DFT results

[r2SCAN] AlIn2GaN4 in Pm (remark: doubtful: it includes the strain energy of another functional's geometry): formation energy referenced to the Pm phases of In3GaN4 and Al3GaN4 = 78.62 meV per atom